Calculated properties

Task: estimate the DFT (PBEsol) result for beryllium (Be) [P6₃/mmc] (external pressure of 8 GPa).
Answer: average DOS within approximately ±0.2 eV of the Fermi level 0.056 states/eV per atom, directionally averaged bare plasma frequency 5.827 eV, intraband plasma energy for polarisation parallel to the basal plane 6.244 eV, c-axis Drude plasma frequency 4.886 eV, direction-averaged ρλ 18.54 10⁻¹⁶ Ω m² and basal-plane ρλ 16.48 10⁻¹⁶ Ω m²

Q: What does rev-vdW-DF2 give for CdSiF₆ [P4/mmm]?
A: The average DOS within approximately ±0.2 eV of the Fermi level is 0.085 states/eV per atom.

Q: What does PBE+D3(BJ) give for TiSSe [P3m1]?
A: The average DOS within approximately ±0.2 eV of the Fermi level is 0.263 states/eV per atom.

Task: estimate the LAK result for ordered Sr₀.₅Ca₀.₅TaO₃ [Imm2] (-3.6% (001) biaxial strain).
Answer: average DOS within approximately ±0.2 eV of the Fermi level 0.285 states/eV per atom